Simulation summary

crystal	space group	theory	volume per atom [Å³/atom]
HgCd5Se6	Cm	PBEsol	28.4